amorphous In-Ga-Zn oxide (In:Ga:Zn = 1:1:4), Zn atom (neighbours O at 1.90, 1.95, 2.02 and 2.41 Å; nearest metal Zn at 2.74 Å; 3.15 Å from the defect) at an O vacancy with one H 2.2 Å away (charge 0; as H on metal; the missing O was bonded to 4 Zn; the metals nearest to the vacant site are Zn at 1.5 Å, Zn at 2.3 Å, Zn at 2.9 Å, Zn at 3.1 Å and Zn at 3.2 Å) / DFT (r2SCAN) (remark: not checked against measurements; a learned potential made the glass; it may ionize in a larger cell; the isotropic part lacks core polarization; this form is never the stable one in HSE06) / isotropic ⁶⁷Zn hyperfine coupling 32.4 MHz / principal ⁶⁷Zn hyperfine value (smallest in size) 28.1 MHz / principal ⁶⁷Zn hyperfine value (middle in size) 32.8 MHz / principal ⁶⁷Zn hyperfine value (largest in size) 36.1 MHz